* Ta4Hf5 [P-3m1]: DFT (PBEsol) lowest optical phonon at the zone centre (negative if imaginary) 32.23 cm⁻¹
* RbBaRhF6 [F-43m]: DFT (PBEsol) lowest optical phonon at the zone centre (negative if imaginary) 24.71 cm⁻¹, mean electronic relative permittivity 2.670, long-wavelength refractive index (mean over directions) 1.634, birefringence (extraordinary less ordinary index) 0.000
* LaFe2Sn [P63/mmc]: r2SCAN meta-GGA (remark: doubtful) lowest optical phonon at the zone centre (negative if imaginary) -65.01 cm⁻¹
* Hf4Ru3Zn [P4/mmm]: SevenNet-l3i5 (machine-learned potential) lowest optical phonon at the zone centre (negative if imaginary) 36.84 cm⁻¹
* Zr2FeSi2 [C2/m]: DFT (PBEsol) lowest optical phonon at the zone centre (negative if imaginary) 131.3 cm⁻¹
* Ag2ZnF4 [Aem2]: PET-MAD-S 1.6 (machine-learned potential) lowest optical phonon at the zone centre (negative if imaginary) -51.39 cm⁻¹
* MgLa3S [Pmmm]: DFT (PBEsol) lowest optical phonon at the zone centre (negative if imaginary) 51.11 cm⁻¹
* Hf2NbMo3 [R-3m]: PET-MAD-S 1.6 (machine-learned potential) lowest optical phonon at the zone centre (negative if imaginary) 122.0 cm⁻¹
* Hf2FeSi2 [C2/m]: PET-OMat-S (machine-learned potential) lowest optical phonon at the zone centre (negative if imaginary) 92.85 cm⁻¹
* Mo3MnIr4 [Cmmm]: PET-OMat-S (machine-learned potential) lowest optical phonon at the zone centre (negative if imaginary) 88.90 cm⁻¹
* ZrTiN2H2 [P4mm]: DFT (PBEsol) lowest optical phonon at the zone centre (negative if imaginary) -319.5 cm⁻¹
* Nb6MoRh [Pmmm]: MACE-MPA-0 (machine-learned potential) lowest optical phonon at the zone centre (negative if imaginary) 112.3 cm⁻¹